- MnLi2GeO4 (space group Pmn2_1): r²SCAN+U shifted to the HSE06 gap threshold energy for direct absorption of 1 per micrometer 4.15 eV, calculated absorption onset relative to the band gap 0.17 eV, threshold energy for direct absorption of 10 per micrometer 6.07 eV, α_direct at λ = 589 nm 0.00 per μm, ideal PCE at 0.5 μm absorber thickness (direct transitions only) 0.0 %
- CaCo4Te4O12Cl2 (space group C2/c): r²SCAN+U+rVV10 shifted to the HSE06 gap threshold energy for direct absorption of 1 per micrometer 4.14 eV, calculated absorption onset relative to the band gap 0.18 eV, threshold energy for direct absorption of 10 per micrometer 4.60 eV, α_direct at λ = 589 nm 0.00 per μm, ideal PCE at 0.5 μm absorber thickness (direct transitions only) 0.0 %
- BiReO6H2 (space group P1): r²SCAN shifted to the HSE06 gap threshold energy for direct absorption of 1 per micrometer 3.48 eV, calculated absorption onset relative to the band gap 0.03 eV, threshold energy for direct absorption of 10 per micrometer 3.73 eV, α_direct at λ = 589 nm 0.00 per μm, ideal PCE at 0.5 μm absorber thickness (direct transitions only) 1.3 %
- RbTl2UCl6 (space group R3): r²SCAN+U shifted to the HSE06 gap threshold energy for direct absorption of 1 per micrometer 2.93 eV, calculated absorption onset relative to the band gap 0.10 eV, threshold energy for direct absorption of 10 per micrometer 3.57 eV, α_direct at λ = 589 nm 0.00 per μm, ideal PCE at 0.5 μm absorber thickness (direct transitions only) 5.2 %
- Zn3NaRbO4 (space group Cm): r²SCAN shifted to the HSE06 gap threshold energy for direct absorption of 1 per micrometer 2.98 eV, calculated absorption onset relative to the band gap 0.05 eV, threshold energy for direct absorption of 10 per micrometer 3.88 eV, α_direct at λ = 589 nm 0.00 per μm, ideal PCE at 0.5 μm absorber thickness (direct transitions only) 4.8 %
- Zn2LiNaH6 (space group C2/c): r²SCAN shifted to the HSE06 gap threshold energy for direct absorption of 1 per micrometer 4.70 eV, calculated absorption onset relative to the band gap 0.50 eV, threshold energy for direct absorption of 10 per micrometer 5.31 eV, α_direct at λ = 589 nm 0.00 per μm, ideal PCE at 0.5 μm absorber thickness (direct transitions only) 0.0 %
- VNaRb2OF5 (space group I4mm): r²SCAN+U shifted to the HSE06 gap threshold energy for direct absorption of 1 per micrometer 6.49 eV, calculated absorption onset relative to the band gap 2.30 eV, threshold energy for direct absorption of 10 per micrometer 6.53 eV, α_direct at λ = 589 nm 0.00 per μm, ideal PCE at 0.5 μm absorber thickness (direct transitions only) 0.0 %
- OsLi3H7 (space group Cm): r²SCAN shifted to the HSE06 gap threshold energy for direct absorption of 1 per micrometer 4.63 eV, calculated absorption onset relative to the band gap 0.15 eV, threshold energy for direct absorption of 10 per micrometer 4.98 eV, α_direct at λ = 589 nm 0.00 per μm, ideal PCE at 0.5 μm absorber thickness (direct transitions only) 0.0 %